First-principles data

According to r²SCAN, V₁₅Ru in Pm3̄m has a Re(ε) at 633 nm of 3.5 and an imaginary relative permittivity (2nk) at 633 nm of 24.

At the r²SCAN level, HfZrRh₄Zn₂ in P4/mmm shows a Re(ε) at 633 nm of -5.7 and an imaginary relative permittivity (2nk) at 633 nm of 15.

According to r²SCAN, ZnIn₄Ga in I422 has a Re(ε) at 633 nm of -43 and an imaginary relative permittivity (2nk) at 633 nm of 19.

At the r²SCAN level, Y₃Pt₃Al in Cmcm shows a Re(ε) at 633 nm of -5.9 and an imaginary relative permittivity (2nk) at 633 nm of 15.

According to r2SCAN+rVV10, Rb2Sc2Bi2S in I4/mmm has a Re(ε) at 633 nm of 8.0 and an imaginary relative permittivity (2nk) at 633 nm of 7.3.

According to r²SCAN, Ba₂Mg₃Ga in R3̄m has a Re(ε) at 633 nm of -7.3 and an imaginary relative permittivity (2nk) at 633 nm of 15.

At the r²SCAN level, Sc₃HfAu₄ in R3̄m shows a Re(ε) at 633 nm of -2.5 and an imaginary relative permittivity (2nk) at 633 nm of 7.2.

At the r²SCAN level, Sr₂PdAu₄Ga₃ in P4̄m2 shows a Re(ε) at 633 nm of -9.8 and an imaginary relative permittivity (2nk) at 633 nm of 14.

According to r²SCAN, MgAgGa in I4mm has a Re(ε) at 633 nm of -8.4 and an imaginary relative permittivity (2nk) at 633 nm of 23.

At the r²SCAN level, YCoAl₂ in Cmcm shows a Re(ε) at 633 nm of 1.6 and an imaginary relative permittivity (2nk) at 633 nm of 18.

According to r²SCAN, Zr₃Zn₅ in Amm2 has a Re(ε) at 633 nm of -1.3 and an imaginary relative permittivity (2nk) at 633 nm of 23.

According to r²SCAN, LaPt2Zn9 in I41/amd has a Re(ε) at 633 nm of -8.9 and an imaginary relative permittivity (2nk) at 633 nm of 23.

According to r²SCAN, MgGaAl in P6̄m2 has a Re(ε) at 633 nm of -27 and an imaginary relative permittivity (2nk) at 633 nm of 34.

At the r²SCAN level, MgPd₆Ga in Cmmm shows a Re(ε) at 633 nm of -7.5 and an imaginary relative permittivity (2nk) at 633 nm of 21.

At the r²SCAN level, LaCuZnSi2 in I-4m2 shows a Re(ε) at 633 nm of 5.5 and an imaginary relative permittivity (2nk) at 633 nm of 21.

According to r²SCAN, Hf₂TiGa in P4/mmm has a Re(ε) at 633 nm of -6.8 and an imaginary relative permittivity (2nk) at 633 nm of 26.

According to r²SCAN, HfTi₂AlN in P4/mmm has a Re(ε) at 633 nm of 12 and an imaginary relative permittivity (2nk) at 633 nm of 18.

According to r²SCAN, LaAu6Al4 in P-6m2 has a Re(ε) at 633 nm of -9.4 and an imaginary relative permittivity (2nk) at 633 nm of 20.

At the r²SCAN level, Nb₆VPt in Pm3̄ shows a Re(ε) at 633 nm of -9.0 and an imaginary relative permittivity (2nk) at 633 nm of 36.

According to r²SCAN, SrPa₄O₁₀ in I4/mmm has a Re(ε) at 633 nm of 3.6 and an imaginary relative permittivity (2nk) at 633 nm of 0.47.

According to r²SCAN, LaY₂Rh₃ in P3̄m1 has a Re(ε) at 633 nm of -2.1 and an imaginary relative permittivity (2nk) at 633 nm of 12.

According to r²SCAN, SrNiRhAs₂ in P4/nmm has a Re(ε) at 633 nm of -4.5 and an imaginary relative permittivity (2nk) at 633 nm of 16.

According to r²SCAN, Nb₁₀Ge₆C in P3̄1m has a Re(ε) at 633 nm of -2.2 and an imaginary relative permittivity (2nk) at 633 nm of 25.

According to r²SCAN, Sc₃Zr in P6̄m2 has a Re(ε) at 633 nm of 2.0 and an imaginary relative permittivity (2nk) at 633 nm of 23.